Computed values

crystal, symmetry, system, functional, remark, result, lab value
La3Y2AlO9, P3m1, -, HSE06 hybrid DFT, -, calculated minimum direct band gap 3.991 eV, -
SrHgS₂O₈, R-3, -, WC, -, calculated minimum direct band gap 3.170 eV, -
SrZrSe₃, Pnma, -, GLLB-SC, -, calculated minimum direct band gap 0.967 eV, -
BaAg₂SnSe₃Te, P1, -3% equibiaxial strain in (001), WC, doubtful: the gap is so narrow that the bands may be crossed or inverted, calculated minimum direct band gap 0.240 eV, -
CsBiTe₂, R3m, -, evGW0@PBEsol, -, calculated minimum direct band gap 1.992 eV, -
CsAcSe₂, P6₃/mmc, -, HSE06 hybrid DFT, -, calculated minimum direct band gap 3.499 eV; VRH shear modulus G 16.63 GPa; Young's modulus (Voigt–Reuss–Hill average) 42.16 GPa; stiffness matrix element C11 56.83 GPa; stiffness matrix element C12 20.46 GPa; stiffness matrix element C13 17.26 GPa, -
Bi2O2Se, I4/mmm, +0.75% uniaxial strain along [100], r2SCAN0, -, calculated minimum direct band gap 3.058 eV; energy relative to the unstrained structure 0.436 meV per atom; longitudinal stress in uniaxial tension (+) or compression (−) 1.040 GPa, -
ordered Ba₂Sn₀.₇₅Ge₀.₂₅P₂, P1, -, HSE06 hybrid DFT, -, calculated minimum direct band gap 0.900 eV, -
Hf3TiS8, -, "sheet, +1.5% biaxial strain in its plane", DFT (PBEsol), -, calculated minimum direct band gap 0.673 eV, -
LiClF, I4/mmm, -, DFT-LDA, -, calculated minimum direct band gap 1.317 eV, -
LaBi₂O₄I, P4/mmm, -, BEEF-vdW, -, calculated minimum direct band gap 1.589 eV, -
24R-SiC, R3m, -, DFT (PBEsol), -, calculated minimum direct band gap 2.708 eV, "SiC (3C, F-43m): smallest direct gap 6.0 eV (298 K)"